Formula; Symmetry; Functional; Result
ZrCuZn₂; Cmcm, orthorhombic; DFT-r2SCAN; "unscreened Drude plasma energy 4.07 eV; unscreened plasma energy (minimum over polarisation directions) 3.51 eV; lowest bulk plasmon energy 14.80 eV; solar absorptance at zero transmittance 41 %; fraction of daylight transmitted by a 10-nm-thick film 20 %; width of the photon-energy range with hyperbolic dispersion 0.00 eV"
Cr₂AlC (chromium aluminium carbide); R3m, rhombohedral; DFT-r2SCAN; "unscreened Drude plasma energy 2.85 eV; lowest bulk plasmon energy 14.41 eV; solar absorptance at zero transmittance 49 %; fraction of daylight transmitted by a 10-nm-thick film 25 %; interband ε2 averaged over 800–2500 nm 24"
Ca4RhGa; C2/c; DFT-r2SCAN; "unscreened Drude plasma energy 2.15 eV; unscreened plasma energy (minimum over polarisation directions) 1.88 eV; lowest bulk plasmon energy 10.08 eV; −ε1/ε2 at 633 nm 0.55; solar absorptance at zero transmittance 40 %; fraction of daylight transmitted by a 10-nm-thick film 39 %"
ScMg₂Au; P4mm, tetragonal; DFT-r2SCAN; "unscreened Drude plasma energy 4.74 eV; lowest bulk plasmon energy 11.79 eV; −ε1/ε2 at 633 nm 0.61; solar absorptance at zero transmittance 36 %; fraction of daylight transmitted by a 10-nm-thick film 27 %; width of the photon-energy range with hyperbolic dispersion 0.00 eV"
K₃AgSe₄; Immm, orthorhombic; r2SCAN+rVV10; "unscreened Drude plasma energy 2.48 eV; unscreened plasma energy (minimum over polarisation directions) 0.49 eV; lowest bulk plasmon energy 1.85 eV; interband threshold energy Eib 1.05 eV; above-plasmon transparency window width 0.81 eV; solar absorptance at zero transmittance 77 %"
Zr₂Pd₉In; I4mm, tetragonal; DFT-r2SCAN; "unscreened Drude plasma energy 3.09 eV; unscreened plasma energy (minimum over polarisation directions) 2.81 eV; solar absorptance at zero transmittance 43 %; fraction of daylight transmitted by a 10-nm-thick film 12 %; width of the photon-energy range with hyperbolic dispersion 0.00 eV; interband ε2 averaged over 800–2500 nm 28"
Ta₄AlB; P4/mcc, tetragonal; DFT-r2SCAN; "unscreened Drude plasma energy 3.76 eV; unscreened plasma energy (minimum over polarisation directions) 3.00 eV; lowest bulk plasmon energy 21.20 eV; solar absorptance at zero transmittance 45 %; fraction of daylight transmitted by a 10-nm-thick film 17 %; width of the photon-energy range with hyperbolic dispersion 0.00 eV"
La₂Au₂In; P4/mbm, tetragonal; DFT-r2SCAN; "unscreened Drude plasma energy 3.74 eV; unscreened plasma energy (minimum over polarisation directions) 3.29 eV; lowest bulk plasmon energy 11.04 eV; −ε1/ε2 at 633 nm 0.31; solar absorptance at zero transmittance 41 %; fraction of daylight transmitted by a 10-nm-thick film 33 %"
Ni₃Ga₂Al; P3̄m1, trigonal; DFT-r2SCAN; "unscreened Drude plasma energy 7.20 eV; unscreened plasma energy (minimum over polarisation directions) 7.14 eV; lowest bulk plasmon energy 18.01 eV; solar absorptance at zero transmittance 38 %; fraction of daylight transmitted by a 10-nm-thick film 39 %; width of the photon-energy range with hyperbolic dispersion 0.00 eV"
La2Rh2Ge; C2/c; DFT-r2SCAN; "unscreened Drude plasma energy 2.54 eV; unscreened plasma energy (minimum over polarisation directions) 2.31 eV; lowest bulk plasmon energy 12.14 eV; solar absorptance at zero transmittance 46 %; fraction of daylight transmitted by a 10-nm-thick film 24 %; width of the photon-energy range with hyperbolic dispersion 0.00 eV"
Pd₄CuGaP; P4/mmm, tetragonal; DFT-r2SCAN; "unscreened Drude plasma energy 5.31 eV; unscreened plasma energy (minimum over polarisation directions) 5.00 eV; lowest bulk plasmon energy 17.49 eV; −ε1/ε2 at 633 nm 0.17; solar absorptance at zero transmittance 39 %; fraction of daylight transmitted by a 10-nm-thick film 23 %"
Sc₄Ag₂InGa; R3̄m, rhombohedral; DFT-r2SCAN; "unscreened Drude plasma energy 3.05 eV; lowest bulk plasmon energy 13.00 eV; solar absorptance at zero transmittance 50 %; fraction of daylight transmitted by a 10-nm-thick film 33 %; width of the photon-energy range with hyperbolic dispersion 0.00 eV; interband ε2 averaged over 800–2500 nm 26"